Ta(NH2)Cp2 adsorbed on N-terminated ε-TaN(10-11) was studied in rev-vdW-DF2, where its smallest bond length between Ta of the adsorbate and N of the surface equals 2.10 Å, its d<sub>min</sub>(Ta_ads-Ta_surf) equals 2.88 Å, its smallest bond length between C of the adsorbate and Ta of the surface equals 2.36 Å, its smallest bond length between H of the adsorbate and Ta of the surface equals 2.11 Å, its smallest bond length between N of the adsorbate and Ta of the surface equals 2.17 Å and its longest Ta-C bond length in the adsorbate equals 2.47 Å.